Within DFT-PBEsol, Nb<sub>8</sub>Ru [No. 139] is found to have a bulk modulus of 201 GPa.